(001)-oriented Sr3Cu2Mo4O16 surface in P-1, No. 2 by DFT-r2SCAN → r2SCAN molecular adsorption energy of H2S -0.72 eV
(103)-oriented YNiP2 surface in I-4m2, No. 119 by DFT-r2SCAN → r2SCAN molecular adsorption energy of H2S -0.65 eV
Mn3Pd5CuPb in Pmm2, (001) surface by DFT-r2SCAN → r2SCAN molecular adsorption energy of H2S -0.19 eV
(0001)-oriented Ni6As7 surface in P-6m2, No. 187 by DFT-r2SCAN → r2SCAN molecular adsorption energy of H2S -0.11 eV
MgPd5Te in P4/mmm, (001) surface by DFT-r2SCAN → r2SCAN molecular adsorption energy of H2S -0.32 eV
(001)-oriented MnPd5Cd2 surface in C2/m, No. 12 by DFT-r2SCAN → r2SCAN molecular adsorption energy of H2S -0.38 eV
(111)-oriented L12 TiPt3 surface in Pm-3m, No. 221 by DFT-r2SCAN → r2SCAN molecular adsorption energy of H2S -0.63 eV
Pd6SiTe2 in P-62m, (10-10) surface by DFT-r2SCAN → r2SCAN molecular adsorption energy of H2S -0.53 eV
(001)-oriented Pd3AsS5 surface in P21/c, No. 14 by DFT-r2SCAN → r2SCAN molecular adsorption energy of H2S -0.17 eV
ZrNi3P3 in I4/mmm, (001) surface by DFT-r2SCAN → r2SCAN molecular adsorption energy of H2S -0.15 eV
Mg5Pd2Pt4Hg in P4/mmm, (001) surface by DFT-r2SCAN → r2SCAN molecular adsorption energy of H2S -0.29 eV
(001)-oriented MnPd3Zn2 surface in P2/m, No. 10 by DFT-r2SCAN → r2SCAN molecular adsorption energy of H2S -0.34 eV
(011)-oriented MnP-type nickel monosilicide surface in Pnma, No. 62 by DFT-r2SCAN → r2SCAN molecular adsorption energy of H2S -0.35 eV
(001)-oriented Nb3Pd7Te2 surface in Immm, No. 71 by DFT-r2SCAN → r2SCAN molecular adsorption energy of H2S -0.10 eV
(0001)-oriented dinickel germanide surface in P63/mmc, No. 194 by DFT-r2SCAN → r2SCAN molecular adsorption energy of H2S -1.08 eV